First-principles data

rhombohedral Al5Mo in R-3c, V(Al) center by r2SCAN (remark: not checked against measurements) -> activation volume of migration along the c axis 2.4 Å^3, attempt frequency ν* along the c axis (Vineyard) 4.7 THz, modulus of the saddle-point imaginary phonon frequency for c-axis migration 3.8 THz